Computed values

## Sc₃SiS₂ (No. 12)
r2SCAN results
remark: 100% if the elements aren't told apart
share of the equilibrium shape on its main form of face: 67 %

## V₄SiSb₂ (No. 140)
r2SCAN results
density: 6.66 g/cm³
energy above competing phases: 8 meV/atom
cohesive energy: 4.46 eV/atom
states at Fermi level: 0.63 per eV per atom

## ordered GaSb₀.₇₅As₀.₂₅ (No. 215)
HSE06 results
calculated band gap: 0.47 eV
experimental value: GaSb0.75As0.25 (alloy, F-43m): band gap 0.68 eV (polycrystal, 300 K, optical)

## Sc₂Co₃Si (No. 194)
r2SCAN results
energy of formation: -0.52 eV per atom